First-principles data

| crystal | method | remark | result |
|---|---|---|---|
| the reaction Ru(C2H5)Cp(CO)2* → Ru(C2H5)(CO)2* + (Cp)* on Ru(0001) | harmonic transition-state theory on optB88-vdW//rev-vdW-DF2 | the same calculation in rev-vdW-DF2 missed its lab check on barriers; DFT didn't follow the whole path | log10 of the forward rate coefficient in s⁻¹ at 200 °C 8.2; log10 of the forward rate coefficient in s⁻¹ at 300 °C 9.1; log10 of the forward rate coefficient in s⁻¹ at 400 °C 9.8; lg(k_rev/s⁻¹) at 300 °C, site-normalised, unit coverages -4.2; log10 of the probability of reaction per surface impingement from the gas at 300 °C 0.0 |
| the reaction CH3CO* → CH3C* + O* on Ir(111) | harmonic transition-state theory on RPBE//rev-vdW-DF2 | - | log10 of the forward rate coefficient in s⁻¹ at 200 °C -4.3; log10 of the forward rate coefficient in s⁻¹ at 300 °C -1.3; log10 of the forward rate coefficient in s⁻¹ at 400 °C 0.7; lg(k_rev/s⁻¹) at 300 °C, site-normalised, unit coverages -1.2 |